First-principles data

[r²SCAN+rVV10] tetragonal In2SbTe in P4/mmm, no. 123: formation energy = -0.25 eV/atom
[r2SCAN] monoclinic Cu2HgSiTe3S in Cm, no. 8: formation energy = -0.21 eV/atom
[r²SCAN+rVV10] monoclinic RbBeBr3 in C2/m, no. 12: formation energy = -1.54 eV/atom
[r²SCAN+U] La15LuCu16O48 in R3: formation energy = -2.26 eV/atom
[HSE06] monoclinic CuGaSeS in Cc, no. 9: formation energy = -0.68 eV/atom
[r2SCAN] orthorhombic BaPd2Zn2 in Fddd, no. 70: formation energy = -0.55 eV/atom
[r²SCAN+rVV10] orthorhombic Sc5Sn2Bi2 in Cmce, no. 64: formation energy = -0.82 eV/atom
[r2SCAN] TiRhGe in Pnma, no spin: formation energy = -0.82 eV/atom
[r²SCANh] rhombohedral Zn8Ga15BO32 in R-3m, no. 166: formation energy = -1.99 eV/atom
[r2SCAN] tetragonal Cd5OS4 in I-4m2, no. 119: formation energy = -0.85 eV/atom
[r²SCAN+D4] rhombohedral TaBSe in R-3m, no. 166: formation energy = -0.89 eV/atom
[HSE06] Sr2CaTeO6 in P21/c: formation energy = -2.43 eV/atom
[r2SCAN] rhombohedral NpPu6O12 in R-3, no. 148: formation energy = -3.55 eV/atom
[r²SCANh] monoclinic Cu8Sn3MoSe4S8 in Cm, no. 8: formation energy = -0.41 eV/atom